Compound	Symmetry	Case	Theory	Remark	Ionization potential (IP) [eV]	experiment
CsGaSe2	C2/c	(100) surface, 10.5 Å film	r2SCAN+SOC	-	4.97	-
AgInGeO4	I-4	(100) surface, 8.1 Å film	PBEsol	-	6.83	-
Cs2TeCl4Br2	I4/mmm	(101) surface, 12.2 Å film	WC	-	5.99	-
monoclinic Ag2HgSiS3Se(010) surface	#8	11.8 Å thick layer	HSE06	-	6.50	-
monoclinic SrTeF6(100) surface	#12	4.5 Å thick layer	r2SCAN	-	6.73	-
triclinic PdSe6I2	#2	isolated sheet, thickness of 3 layers	rVV10	-	5.51	-
Cd4ZnSeTe4	R3m	(11-20) surface, 6.7 Å film	r2SCAN	-	5.57	-
monoclinic ordered PbS0.5Te0.5(001) surface	#12	21.5 Å thick layer	r2SCAN+rVV10	-	4.26	-
HfZr2S3Se3	R3	sheet, 1 layer	LDA	doubtful	6.11	-
orthorhombic ZnVO3(010) surface	#63	15.2 Å thick layer	HSEsol	-	7.04	-
AlBN2	P-4m2	(100) surface, 9.8 Å film	r2SCAN	-	5.72	-
trigonal Ca2H3Br(10-10) surface	#164	10.0 Å thick layer	HISS	-	4.05	-
orthorhombic Sc2TiO5(001) surface	#63	10.0 Å thick layer	HSE03	-	8.25	-
monoclinic ordered WSe0.5Te1.5	#8	isolated sheet, thickness of 3 layers	HSEsol	doubtful	4.55	-
monoclinic Ti2Pt3S5Se5	#8	isolated sheet, thickness of 2 layers	rVV10	doubtful	5.89	-
rhombohedral ZnSe(11-20) surface	#160	6.0 Å thick layer	r2SCAN	-	6.13	ZnSe (F-43m): ionisation energy 6.82 eV (vacuum-cleaved surface)
orthorhombic MgSnO2	#25	isolated sheet, thickness of 2 layers	rVV10	doubtful	4.23	-
Rb2Cd2OSe2	C2/m	(010) surface, 6.4 Å film	PBEsol	-	4.52	-
monoclinic TeS2	#5	isolated sheet, 1L	LDA	-	5.86	-
monoclinic PbGeI4	#12	isolated sheet, thickness of 2 layers	HSE06	-	6.55	-
monoclinic CsAu2F7(001) surface	#15	9.4 Å thick layer	r2SCAN	-	8.14	-
CoAlCl6	-	Zn substituting for Co in a sheet, 1 in 4	HISS	doubtful	9.07	-
ordered W0.75Mo0.25STe	-	Se(S) center (site 2 of 2) in a sheet, sublattice concentration 1/12	BEEF-vdW	-	5.32	-
MgCd3Se3Te	P3m1	(11-20) surface, 8.7 Å film	HISS	-	6.42	-
monoclinic CsSnFBr2(010) surface	#11	8.7 Å thick layer	optB88-vdW	doubtful: the cells may differ in a second way, such as a distortion that only some of them made, so their differences needn't come from the stated change	5.55	-
monoclinic ordered W0.5Mo0.5SSe	#12	isolated sheet, thickness of 3 layers	r2SCAN+D3(BJ)	doubtful	4.74	-
TlOCl	-	Br(Cl) center in a sheet, sublattice concentration 1/8	PBEsol	doubtful	7.35	-
tetragonal ScCuOS(100) surface	#129	3.6 Å thick layer	HISS	-	5.55	-
monoclinic Cs4PtO4(010) surface	#12	6.6 Å thick layer	HSE06	-	2.39	-
monoclinic Tl2ReCl2Br4(001) surface	#12	11.8 Å thick layer	HLE16	not the ground state	7.92	-
cubic NaBaHgBi(110) surface	#216	11.3 Å thick layer	PBEsol	-	3.25	-
monoclinic In2S3	#8	isolated sheet, 1L	LDA	doubtful	6.81	-